DFT results

## rhombohedral Pd₃SeTe (R3)
optB88-vdW results
density of states N(E) averaged over approximately EF ± 0.4 eV: 0.411 states/eV per atom

## orthorhombic CMn₄N (Fdd2)
r²SCAN results
density of states N(E) averaged over approximately EF ± 0.4 eV: 0.423 states/eV per atom
spin polarization ratio near the Fermi energy: -18.50 %
ω_max(Γ) of the simulation cell: 649.9 cm⁻¹
largest on-site spin moment: 2.633 μ_B
excess enthalpy over a mechanical mixture of Pnnm Mn₂N and Pnnm Mn₂C: -8.419 meV/atom

## orthorhombic Cu₂O₅Sr₃ (Immm)
vdW-DF2 results
density of states N(E) averaged over approximately EF ± 0.4 eV: 0.225 states/eV per atom

## TiCr3N4 (Pm-3m)
WC results
remark: not the ground state
density of states N(E) averaged over approximately EF ± 0.4 eV: 0.649 states/eV per atom
spin polarization ratio near the Fermi energy: 47.42 %
largest on-site spin moment: 2.349 μ_B

## orthorhombic Nb₃Pd (Cmmm)
HSE06 results
density of states N(E) averaged over approximately EF ± 0.4 eV: 0.682 states/eV per atom

## rock-salt hafnium(IV) carbide
WC results
density of states N(E) averaged over approximately EF ± 0.4 eV: 0.148 states/eV per atom

## monoclinic CuIrRh₃ (Cm)
r²SCAN+D3(BJ) results
density of states N(E) averaged over approximately EF ± 0.4 eV: 1.081 states/eV per atom

## Sc2MoAlGa2 (C2/m)
SCAN results
density of states N(E) averaged over approximately EF ± 0.4 eV: 0.654 states/eV per atom

## WPtS2Se2 (C2/m)
vdW-DF-cx results
density of states N(E) averaged over approximately EF ± 0.4 eV: 0.370 states/eV per atom

## L10 CuPd
rMS-RPBEl results
remark: doubtful
density of states N(E) averaged over approximately EF ± 0.4 eV: 1.116 states/eV per atom

## hexagonal As₂Mo₃P (P6̄2c)
SCAN+rVV10 results
density of states N(E) averaged over approximately EF ± 0.4 eV: 0.399 states/eV per atom
excess enthalpy over a mechanical mixture of P6̄m2 MoP and P6̄m2 MoAs: 17.40 meV/atom

## Ir3Se8 (R-3)
r²SCAN+rVV10 results
density of states N(E) averaged over approximately EF ± 0.4 eV: 0.347 states/eV per atom

## CuS (P63mc)
TM results
density of states N(E) averaged over approximately EF ± 0.4 eV: 0.794 states/eV per atom

## orthorhombic Ba₂CdSr₂Zn (Amm2)
LDA (VWN) results
density of states N(E) averaged over approximately EF ± 0.4 eV: 0.958 states/eV per atom

## tetragonal CoGa₂Ge₂Ni (P4̄m2)
PBEsol results
density of states N(E) averaged over approximately EF ± 0.4 eV: 0.571 states/eV per atom
ω_max(Γ) of the simulation cell: 268.7 cm⁻¹
excess enthalpy over a mechanical mixture of P4/nmm CoGaGe and P4/nmm NiGaGe: 11.74 meV/atom

## tetragonal Al₃Cu₄GaGe₄ (I4mm)
r²SCAN results
density of states N(E) averaged over approximately EF ± 0.4 eV: 0.280 states/eV per atom